RPBE ΔSCF on r2SCAN+rVV10 geometries predicts that a Cl atom (bonded to 3 Ru of the surface; one of 3 alike) of the adsorbed product of the step TiCl2* → TiCl* + Cl* (earlier: TiCl4 dissociates at its bond to Cl, then the fragment gives Cl to the face) on bare Ru(0001) slab (adsorbed at an areal density of 0.99/nm²) (remark: not checked against measurements; the product may have lower forms) has a core-level Cl 2p3/2 binding-energy shift (relative to Cl bonded to Ti in gaseous TiCl4, after adding the adsorbate-free surface's work function) of -2.11 eV.

HSE06 ΔSCF on r2SCAN+rVV10 geometries predicts that a Cl atom (bonded to Hf; one of 4 alike) of intact adsorbed HfCl4 on dried amorphous SiO2, with strained, exposed Si and 1.4 free OH per nm² (coverage 0.69 per nm²) (remark: not checked against measurements; one small patch, and a learned potential made the glass; the surface is metastable, as it has a lower form; at best metastable, as a reacted form is lower) has a core-level Cl 2p3/2 binding-energy shift (relative to Cl bonded to Hf in gaseous HfCl4) of -1.16 eV.

RPBE ΔSCF on r2SCAN+rVV10 geometries gives a Cl atom (in ClTi; bonded to Ti, and to Mo of the surface) of the adsorbed product of the step TiCl2* → TiCl* + Cl* (earlier: TiCl4 dissociates at its bond to Cl, then the fragment gives Cl to the face) on bare Mo(110) slab (adsorbed at an areal density of 0.89/nm²) (remark: not checked against measurements; the product may have lower forms) a core-level Cl 2p3/2 binding-energy shift (relative to Cl bonded to Ti in gaseous TiCl4, after adding the adsorbate-free surface's work function) of -2.54 eV.

HSE06 ΔSCF on r2SCAN+rVV10 geometries predicts that a Cl atom (bonded to Zr; one of 3 alike) of intact adsorbed ZrCl4 on amorphous Al2O3 with 7.2 OH per nm² (coverage 0.90 per nm²) (remark: not checked against measurements; one small patch, and a learned potential made the glass; the surface is metastable, as it has a lower form; a bond of the surface opens) has a core-level Cl 2p3/2 binding-energy shift (relative to Cl bonded to Zr in gaseous ZrCl4) of -2.96 eV.

HSE06 ΔSCF on r2SCAN+rVV10 geometries predicts that a Cl atom (in Cl2Sn; bonded to Sn, and to Si of the surface; one of 2 alike) of reacted SnCl4 (split into Cl2Sn (on Si) and 2 × Cl (on Si)) on clean Si(100)-p(2×2) with buckled dimers (adsorbed at an areal density of 0.85/nm²) (remark: not checked against measurements; other products may be lower) has a core-level Cl 2p3/2 binding-energy shift (relative to Cl bonded to Sn in gaseous SnCl4) of -2.08 eV.

PBEsol ΔSCF on r2SCAN+rVV10 geometries gives a Cl atom (in Cl5Si2; bonded to Si; Cl-Si 2.04 Å; one of 2 alike) of reacted Si2Cl6 (split into Cl5Si2 (on Hf and O) and Cl (on Hf)) on hydroxylated m-HfO2(-111) slab with 2.3 singly coordinated and 2.3 bridge-bonded OH groups per nm² of surface (adsorbed at an areal density of 0.76/nm²) (remark: not checked against measurements; other products may be lower) a core-level Cl 2p3/2 binding-energy shift (relative to Cl bonded to Si in gaseous Si2Cl6) of -1.85 eV.